Calculated properties

Within HSE, cubic Y$_2$Si$_2$O$_7$ [Fd$\bar{3}$m] ([110] axis strained uniaxially by +1%) is found to have a calculated minimum direct energy gap of 6.755 eV.
Within r²SCAN, trigonal ordered PbGe$_{0.25}$Si$_{1.75}$ [P3m1] (pressurized to 8 GPa) is found to have a volume per atom of 23 Å³ per atom.
Within HSE, GaAl3P4 [Pmm2] (+0.75% biaxial strain in the (100) plane) is found to have a calculated minimum direct energy gap of 2.271 eV.
monoclinic HgZn$_5$STe$_3$Se$_2$ [Pm] was studied in HSE, where its volume per atom equals 26 Å³ per atom.
Within r²SCAN, orthorhombic TaTiRu$_2$ [Pmma] is found to have a lattice parameter a of 4.418 angstrom, a b lattice parameter of 4.409 angstrom, a c-axis lattice parameter of 6.319 angstrom, a calculated density of 11.62 g/cm^3, a nearest-neighbor distance averaged over all atoms of 2.586 angstrom and a minimum first-shell coordination distance d$_{min}$ of Ta of 2.594 angstrom.
Within r²SCAN, hexagonal Cd$_3$S$_2$Te [P6$_3$mc] is found to have a bulk elastic modulus of 52 GPa.
hexagonal MgHCl [P6$_3$/mmc] was studied in GGA-PBEsol, where its volume per atom equals 20 Å³ per atom.
Pb5SO8 [P21/c] (+2% biaxial strain in the (001) plane) was studied in HSE, where its calculated energy gap equals 3.4 eV.